Calculated properties

Task: estimate the r²SCAN+rVV10 result for C2/m HgCdO2(100) on Pm-3m Ca3PN(100), coincidence cell 3.
Answer: work of separation 1.79 J/m², shortest distance across 1.68 Å and interface dipole 1.32 eV

Task: estimate the r²SCAN+rVV10 result for Pm-3m ErMg(100) on Pm-3m BaZrO3(100) (remark: this method failed a lab check: work of separation).
Answer: work of separation 1.80 J/m²

Task: estimate the r²SCAN+rVV10 result for P2_1/c SrNb2O6(010) on Fm-3m Li2S(110).
Answer: work of separation 0.768 J/m², shortest distance across 1.87 Å and interface dipole -0.173 eV

Task: estimate the r²SCAN+rVV10 result for I4/mmm In(101) on I-4 Ni3P(100), coincidence cell 3.
Answer: work of separation 2.38 J/m², shortest distance across 2.59 Å and contact potential -0.798 eV

Q: What does r²SCAN+rVV10 give for Pnma Ba3GeO(010) on I4/mmm Sr4As2O(001)?
A: The work of separation is 0.731 J/m², the shortest distance across is 2.32 Å and the interface dipole is -0.461 eV.

Q: What does r²SCAN+rVV10 give for P6/mmm LaGa2(10-11) on Fddd TiSi2(010)?
A: The work of separation is 2.08 J/m², the shortest distance across is 2.39 Å and the contact potential is -0.663 eV.

Task: estimate the r²SCAN+rVV10 result for Pnma Sb2Se3(101) on Ia-3 Mg3P2(110).
Answer: work of separation 0.576 J/m², shortest distance across 2.28 Å and interface dipole 0.653 eV

Q: What does r²SCAN+rVV10 give for Fd-3m Si(110) on R-3c AlF3(10-14)?
A: The work of separation is 0.909 J/m², the shortest distance across is 1.73 Å and the interface dipole is -2.20 eV.